With HSE06 hybrid DFT, we obtain for monoclinic ZnCd5S2SeTe3 [Cm, monoclinic] a mixing enthalpy with respect to Cm Cd6S2SeTe3 and Cm Zn6S2SeTe3 of 7.565 meV atom⁻¹.